Calculated properties

According to r2SCAN, from the optical spectrum, HfTiCH<sub>2</sub> (space group P3m1) (wavelength: 633, thickness: 10) has an intraband plasma energy ħω_p of 4.00 eV.
At the GGA-PBEsol level, Ca<sub>2</sub>ScN<sub>2</sub> (space group P-3m1) shows a volume per atom of 17 Å³ per atom.
At the r2SCAN with independent particles and HSE06's gap, at long wavelengths level, RbMoAsO6 (space group Ima2) shows a long-wavelength birefringence in the independent-particle approximation of 0.068 and a n(0) (IPA) of 2.13.
According to HSE, KIO2F2 (space group P-4) has a calculated band-gap energy of 5.8 eV.
At the rev-vdW-DF2 level, TiAs (space group P6<sub>3</sub>/mmc) shows a net spin moment of 0.0 μB/atom.
At the r2SCAN+D4 level, NOF<sub>3</sub> (space group P-3m1) shows a net spin moment of 0.0 μB/atom.
At the HSE level, TiGeO4 (space group P21/c) shows a calculated E<sub>g</sub>^dir of 3.22 eV.
At the r²SCAN level, Pt<sub>6</sub>ZnGa<sub>8</sub>Ge<sub>3</sub> (space group P-4m2) shows a volume per atom of 18 Å³ per atom.